compound & system & functional & remark & result \\
\hline
regular Si-O bond near the interface of SiO2 on Si(001) & 0.7 Å into the amorphous SiO2 from interface 1, total charge 0, reaction: among the atoms of Si-O + H2, a step that breaks H-H and forms Si-H and O-H & RPBE & one path at one site in one model; a more direct path may be much lower; not checked against measurements & forward reaction barrier 2.09 eV; reverse activation energy 0.69 eV \\
a Si dangling bond (backed by three C) near the interface of SiO2 on the polar faces of 4H-SiC & 0.8 Å into the 4H-SiC from interface 1, the Si face, (0001), of 4H-SiC against SiO2, total charge 0, reaction: Si-H + NH3 → Si-NH2 + H2 & r²SCAN & one path at one site in one model; the bonds that change differ from those named; a higher saddle may be missing; not checked against measurements & forward reaction barrier 1.85 eV; reverse activation energy 1.72 eV \\
Si dangling bond bonded to two Si atoms and one O atom near the SiO2/strained Si0.75Ge0.25(001) interface, Si0.75Ge0.25 at the in-plane lattice constant of Si & 0.7 Å into the Si0.75Ge0.25 from interface 2, total charge 0, reaction: Si• + HF → Si-F + H & HSE & one path at one site in one model; the released atom ends up bonded, not free; not checked against measurements & forward reaction barrier 0.88 eV; reverse activation energy 1.60 eV; reaction energy -0.72 eV \\
intact In–O bond close to the interface between amorphous SiO2 and the amorphous InGaZnO4 beneath it (model 2) & 0.4 Å into the amorphous SiO2 from interface 1, total charge 0, reaction: In-O + HF → In-F + H-O & r2SCAN+rVV10 & one path at one site in one model; the bonds that change differ from those named; not checked against measurements & forward reaction barrier 1.20 eV \\